First-principles data

Compound, System, Method, Remark, "Infrared intensity (per cell, field normal to the surface) [km/mol]"
"bare Si(100), with buckled dimers (p(2×2))", "band of the C-H stretch of CH2 bonded to C and N (the higher in wavenumber of 2 such; 2 modes per cell) at the reacting site after the step Hf(NEtMe)4 → Hf(NEtMe)3* + NEtMe*, 1.2 nm² cell", r2SCAN+rVV10, "not checked against measurements; this method's intensities are noisy on Si and Ge, and weak ones by twofold or more; the product may have lower forms", 7.3
amorphous SiO2 with 4.1 OH/nm², "band of the rock of CH2 bonded to C and N (mixed with the rock of CH3 bonded to C; the lower in wavenumber of 2 such; 3 modes per cell) at the reacting site before the step O-H* + O-Hf(NEtMe)3* → (O)2Hf(NEtMe)2* + HNEtMe (earlier: Hf(NEtMe)4 binds at O-H and loses NEtMe as HNEtMe), slab model with a cell area of 1.5 nm²", rev-vdW-DF2, "not checked against measurements; one small patch, and a learned potential made the glass", 1.6
β-Si3N4(0001) covered with NH2 (6.0 nm⁻²) and NH (6.0 nm⁻²), "band of the bend of NH bonded to two Si (the lower in wavenumber of 2 such; one mode per cell) at the reacting site after the step N-H* + MoF6 → N-MoF5* + HF, slab model with a cell area of 1.5 nm²", PBEsol, not checked against measurements; the product may have lower forms, 0.0